Calculated properties

Within r²SCAN+rVV10, Ba4Cu (Cmce, orthorhombic) is found to have a Ba 5d partial density of states at the Fermi level per eV per Ba atom of 0.79 and a Cu 3d partial density of states at the Fermi level per eV per Cu atom of 0.047.
Within r²SCAN, Ti5Fe4In (P4/mmm, tetragonal) is found to have a Ti 3d partial density of states at the Fermi level per eV per Ti atom of 0.65, a Fe 3d partial density of states at the Fermi level per eV per Fe atom of 0.66, an In 5s partial density of states at the Fermi level per eV per In atom of 0.018 and an In 5p partial density of states at the Fermi level per eV per In atom of 0.27.